Calculated properties

compound	symmetry	theory	result
N₂NiZr	Pnma, orthorhombic	DFT (r2SCAN)	E_f -0.9 eV per atom
BMn₃Si(11-22)	P-6m2, hexagonal	DFT (r2SCAN)	γ_surf 1.8 J m-2